{"compound": "rocksalt aluminum nitride", "system": "Al-on-N antisite defect (AlN)", "method": "r2SCAN with HSE06 band edges", "remark": "further charges may be stable", "number of unpaired spins in charge state +2": 0.00}
{"compound": "ordered Mg₀.₅Zn₀.₅O", "space_group": "Pmc2₁", "system": "Zn self-interstitial (Znᵢ)", "method": "r2SCAN with HSE06 band edges", "remark": "further charges may be stable", "number of unpaired spins in charge state +2": 0.00, "number of unpaired spins in charge state +1": 1, "number of unpaired spins in charge state 0": 0.00}
{"compound": "manganese tetraphosphide", "space_group": "Cc", "system": "H interstitial (Hᵢ)", "method": "r2SCAN with HSE06 band edges", "number of unpaired spins in charge state -1": 2}
{"compound": "NbTaLi₂O₆", "space_group": "R3", "system": "Ti incorporated on the Ta sublattice (TiTa)", "method": "r2SCAN with HSE06 band edges", "number of unpaired spins in charge state +1": 0.00}
{"compound": "double perovskite TaInSr₂O₆", "system": "Ta-site vacancy (VTa)", "method": "r2SCAN with HSE06 band edges", "number of unpaired spins in charge state +3": 2, "number of unpaired spins in charge state +2": 1, "number of unpaired spins in charge state +1": 0.00, "number of unpaired spins in charge state -1": 0.00}
{"compound": "NbLaCa₂O₆", "space_group": "Pc", "system": "Ca-site vacancy (VCa), site 2a: 0.23 0.25 0.75", "method": "r2SCAN with HSE06 band edges", "remark": "further charges may be stable", "number of unpaired spins in charge state -1": 1}
{"compound": "cristobalite-type boron arsenate", "space_group": "I4̄", "system": "B self-interstitial (Bᵢ)", "method": "r2SCAN with HSE06 band edges", "remark": "further charges may be stable", "number of unpaired spins in charge state +1": 0.00, "number of unpaired spins in charge state 0": 1, "number of unpaired spins in charge state -1": 0.00}
{"compound": "zincblende aluminum phosphide", "space_group": "F4̄3m", "system": "Al-on-P antisite defect (AlP)", "method": "r2SCAN with HSE06 band edges", "number of unpaired spins in charge state 0": 2}